Calculated properties

Task: estimate the GGA-PBEsol result for the neutral v_Zn defect (site 4 of 5) in ordered Mg0.375Zn0.625S0.625Te0.375 [P3m1] (48-atom cell, from the pure elements).
Answer: defect formation enthalpy ΔH_f 2.7 eV